Simulation summary

* monoclinic LaSiP3 in P21/c, monoclinic, electron carriers: r2SCAN + SOC (remark: The undoped crystal's own electrons and holes change the coefficient by 10 μV/K or more up to 10¹⁸ per cm³ at 900 K, and the second set's often at heavier doping and lower temperature too. Those values hang on the gap, and on giving electrons and holes the same relaxation time. r2SCAN usually makes a gap too narrow. HSE06 gives these bands a gap of 1.27 eV) thermopower S with 1e+18 carriers/cm³ at 900 K -488 μV K⁻¹, thermopower S with 1e+19 carriers/cm³ at 900 K -488 μV K⁻¹, thermopower S with 1e+20 carriers/cm³ at 900 K -303 μV K⁻¹, thermopower S with 1e+21 carriers/cm³ at 900 K -139 μV K⁻¹
* AgCd2InSe4 in I-42m, electrons: r2SCAN + SOC (remark: The undoped crystal's own electrons and holes change the coefficient by 10 μV/K or more up to 10¹⁸ per cm³ at 900 K, and the second set's often at heavier doping and lower temperature too. Those values hang on the gap, and on giving electrons and holes the same relaxation time. r2SCAN usually makes a gap too narrow. HSE06 gives these bands a gap of 1.13 eV) thermopower S with 1e+18 carriers/cm³ at 900 K -307 μV K⁻¹, thermopower S with 1e+19 carriers/cm³ at 900 K -163 μV K⁻¹
* triclinic Na2SnGe2O6(OH)2 in P-1, triclinic, electron carriers: HSE06 + SOC thermopower S with 1e+18 carriers/cm³ at 900 K -523 μV K⁻¹, thermopower S with 1e+19 carriers/cm³ at 900 K -326 μV K⁻¹, thermopower S with 1e+20 carriers/cm³ at 900 K -146 μV K⁻¹
* BaAl4Sb2O12 in I4/m, holes: r2SCAN + SOC thermopower S with 1e+18 carriers/cm³ at 900 K 722 μV K⁻¹, thermopower S with 1e+19 carriers/cm³ at 900 K 524 μV K⁻¹, thermopower S with 1e+20 carriers/cm³ at 900 K 326 μV K⁻¹, thermopower S with 1e+21 carriers/cm³ at 900 K 137 μV K⁻¹
* rhombohedral Ca2Hf7O16 in R-3, rhombohedral, electron carriers: HSE06 + SOC thermopower S with 1e+18 carriers/cm³ at 900 K -774 μV K⁻¹, thermopower S with 1e+19 carriers/cm³ at 900 K -575 μV K⁻¹, thermopower S with 1e+20 carriers/cm³ at 900 K -376 μV K⁻¹, thermopower S with 1e+21 carriers/cm³ at 900 K -173 μV K⁻¹
* orthorhombic Si2Se in Cmcm, orthorhombic, electron carriers: HSE06 + SOC thermopower S with 1e+18 carriers/cm³ at 900 K -107 μV K⁻¹, thermopower S with 1e+19 carriers/cm³ at 900 K -311 μV K⁻¹, thermopower S with 1e+20 carriers/cm³ at 900 K -171 μV K⁻¹, thermopower S with 1e+21 carriers/cm³ at 900 K -79 μV K⁻¹
* monoclinic KYW2O8 in C2/c, monoclinic, valence-band holes: r2SCAN + SOC (remark: The holes are so heavy that they may hop rather than move in bands, which the calculation assumes) thermopower S with 1e+18 carriers/cm³ at 900 K 844 μV K⁻¹, thermopower S with 1e+19 carriers/cm³ at 900 K 645 μV K⁻¹, thermopower S with 1e+20 carriers/cm³ at 900 K 447 μV K⁻¹, thermopower S with 1e+21 carriers/cm³ at 900 K 250 μV K⁻¹
* tetragonal MgCd2ZnTe4 in I-4, tetragonal, valence-band holes: HSE06 + SOC thermopower S with 1e+18 carriers/cm³ at 900 K 636 μV K⁻¹, thermopower S with 1e+19 carriers/cm³ at 900 K 438 μV K⁻¹, thermopower S with 1e+20 carriers/cm³ at 900 K 247 μV K⁻¹, thermopower S with 1e+21 carriers/cm³ at 900 K 98 μV K⁻¹